Formula; Space group; Theory; Result
monoclinic In₂W₂O₇; P2₁/c; DFT-r2SCAN; "shear elastic modulus 22 GPa; Young's modulus of elasticity 57 GPa"
rhombohedral LiCoV₄O₈; R3̄m; DFT-r2SCAN; net magnetic moment μ 0.29 μB/atom
TlMgF3; Pm-3m; DFT-r2SCAN; V/N 13.6 Å^3/atom
trigonal Mg₂Al₂Te₂S₃; P3̄m1; r²SCAN+rVV10; V/N 24.0 Å^3/atom